{"formula": "CoSi2", "case": "large single-layer 2D island on the (111) terrace, fluorite structure, unreconstructed, 0 K Wulff shape from the A step (close-packed, square microfacet), the B step (close-packed, triangular microfacet) and the open step along [11-2]", "xc": "LDA on rescaled PBEsol geometries", "remark": "the same calculation in r2SCAN+rVV10 missed its lab check", "island width ratio w_max/w_min": 1.06, "relative contribution of A-type edges to the island's boundary length [%]": 13, "fraction of the island perimeter occupied by B steps [%]": 51, "fraction of the island perimeter made up of open steps along [11-2] [%]": 36}